Calculated properties

MACE-MPA-0 (machine-learned potential) run on AsBrCdS2 [C2/m] finished: formation energy per atom = -0.5 eV/atom
DFT-HSE06 run on AgCu2Ru3 [P4/mmm] (remark: without LO-TO splitting) finished: highest Γ-point phonon frequency = 244 cm⁻¹
AM05 run on CdLi2SSeSnTe2 [Cm] finished: calculated VBM–CBM gap = 0.6 eV
N12 run on Ba2ScSbO6 [Fm-3m], +0.75% biaxial strain in the (001) plane (remark: without LO-TO splitting) finished: highest Γ-point phonon frequency = 749 cm⁻¹